First-principles data

When tetragonal PrNiSi [I4₁md, #109] is calculated with PBEsol, the heat of formation is -0.71 eV atom⁻¹.
We ran r²SCAN on tetragonal Pd₄Cd₃Al [I4/mmm, #139] and found that its heat of formation is -0.55 eV atom⁻¹.